Simulation summary

We ran GGA-PBEsol on K2 Mg2 Sn1 Te4 (space group C2/m) and found that its lowest optical-branch frequency at the BZ center (negative for an imaginary mode) is 37.55 cm-1, its ⟨ε$_{∞}$⟩ is 7.491 and its orientationally averaged refractive index in the long-wavelength limit is 2.737.